DFT-r2SCAN gives rock-salt strontium telluride (Fm$\bar{3}$m) (ε$_{biax}$ = -3.6% in the (111) plane, all other strains zero) an average ε$_{∞}$ of 5.728, an orientationally averaged refractive index in the long-wavelength limit of 2.393 and a birefringence Δn (n$_{e}$ − n$_{o}$) of 0.009. In the lab, unstrained SrTe (Fm-3m) shows a refractive index of 2.408 (at 589 nm).
r2SCAN+D3(BJ) gives ferroelectric lithium niobate (ε_[1$\bar{1}$00] = -2%, uniaxial) an average ε$_{∞}$ of 4.907 and an orientationally averaged refractive index in the long-wavelength limit of 2.215. Measurements on unstrained LiNbO3 (R3c) find an electronic permittivity of 4.5 (single crystal, at 1060 nm, square of refractive index at 1.06 um) and a refractive index of 2.286 (single crystal, n0).
DFT-PBE gives Ge1 O4 Si1 (Cmmm) (biaxial ε$_{∥}$ = +3%, (001) plane) an average ε$_{∞}$ of 3.931.
DFT-r2SCAN predicts that ThZr2O6 (P-31m) has an average ε$_{∞}$ of 4.338, an orientationally averaged refractive index in the long-wavelength limit of 2.083 and a birefringence Δn (n$_{e}$ − n$_{o}$) of -0.130.
DFT-r2SCAN predicts that GaN (gallium nitride) has an average ε$_{∞}$ of 5.424 and an orientationally averaged refractive index in the long-wavelength limit of 2.329. As measured, it has an electronic permittivity of 5.35 (hexagonal, 298 K) and a refractive index of 2.35 (wurtzite, at 1000 nm).
DFT-PBEsol gives cubic barium titanate an average ε$_{∞}$ of 6.793, an orientationally averaged refractive index in the long-wavelength limit of 2.606 and a birefringence Δn (n$_{e}$ − n$_{o}$) of 0.000. Measurements on it find a refractive index of 2.4 (cubic perovskite, single crystal, paraelectric phase). Measurements on BaTiO3 (P4mm) find an electronic permittivity of 5.8 (square of refractive index) and a size of the birefringence of 0.064 (single crystal, at 600 nm).
DFT-PBE predicts that Se1 Te1 Zn2 (P$\bar{4}$m2) (remark: doubtful) has an average ε$_{∞}$ of 8.386.
DFT (LDA) gives TiO$_{2}$ (titanium dioxide) (Fd$\bar{3}$m) an average ε$_{∞}$ of 3.246, an orientationally averaged refractive index in the long-wavelength limit of 1.802, a birefringence Δn (n$_{e}$ − n$_{o}$) of 0.000 and a lowest optical phonon frequency at Γ (imaginary shown as negative) of 30.99 cm-1. Experiment gives TiO2 (phase not stated) a refractive index of 2.56. Experiment gives TiO2 (rutile, P42/mnm) an electronic permittivity of 7.37 (weighted mean over directions) and a size of the birefringence of 0.287 (visible).